First-principles data

SevenNet-l3i5+D3(BJ) (machine-learned potential) predicts that SnOsNbLi (F-43m) has a formation energy of -0.32 eV/atom. optPBE-vdW gives Ca2MgNAs (P4/mmm) a formation energy of -1.10 eV/atom. AM05 predicts that B4As3P (P-43m) has a formation energy of -0.12 eV/atom. GGA-PBEsol gives MgAl2O4 (magnesium aluminate) (Imma) a formation energy of -3.00 eV/atom. In experiments on MgAl2O4 (spinel, Fd-3m), the formation enthalpy is -552.8 kcal/mol (298 K). r²SCAN+D3(BJ) gives Nb2SrCa3O9 (P-3m1) a formation energy of -3.07 eV/atom. HSE gives GaIn4PSb4 (R3m) a formation energy of -0.21 eV/atom. HSE predicts that Sn2Cu2NiAg3 (Amm2) has a formation energy of 0.04 eV/atom. r²SCAN predicts that WLaBaNaO6 (F-43m) has a formation energy of -2.87 eV/atom. RPA@r²SCAN predicts that VWSiN (Pmm2) has a formation energy of -0.26 eV/atom. mBEEF gives NiRh4 (Immm) (remark: doubtful: it includes the strain energy of another functional's geometry) a formation energy of 0.04 eV/atom. HSE gives Au2AgTeSe3Cl (Cm) a formation energy of -0.10 eV/atom. optB86b-vdW gives ZrSn2S3Te3 (P3m1) a formation energy of -0.63 eV/atom.